crystal & symmetry & system & theory & remark & result \\
\hline
HfO$_2$ & No. 29 & O interstitial next to an O interstitial, charge +1, spin 1/2, about C1 symmetry & r²SCAN on HSE06 geometries & this charge is never the stable one; the electron may be partly the host's own & total spin population on the Hf atoms -0.01 electrons; total spin population on the O atoms 1.01 electrons \\
ordered Hf$_{0.5}$Zr$_{0.5}$O$_2$ & No. 7 & La substituting for Hf next to a vacancy on the O sublattice, polar orthorhombic phase, Hf and Zr in alternate (001) planes, charge -2, spin 1/2, on the O site with 2 Hf and 1 Zr at a mean 2.11 Å, about C1 symmetry & DD-PBE0 on HSE06 geometries & - & total spin population on the Hf atoms 0.14 electrons; total spin population on the La atoms 0.11 electrons; total spin population on the O atoms 0.36 electrons; total spin population on the Zr atoms 0.38 electrons \\
zircon-type HfSiO$_4$ & - & La substituting for Hf next to P substituting for Si, charge +1, spin 1/2, about C2v symmetry & HSE06 hybrid DFT & - & total spin population on the Hf atoms -0.03 electrons; total spin population on the La atoms 0.03 electrons; total spin population on the O atoms 1.02 electrons; total spin population on the P atoms 0.00 electrons; total spin population on the Si atoms -0.02 electrons \\
β-Si$_3$N$_4$ & No. 176 & Hf substituting for Si next to an O interstitial, charge -1, spin 1/2, about C1 symmetry & HSE06 hybrid DFT & this charge is never the stable one & total spin population on the Hf atoms -0.01 electrons; total spin population on the N atoms 0.53 electrons; total spin population on the O atoms 0.49 electrons; total spin population on the Si atoms 0.00 electrons \\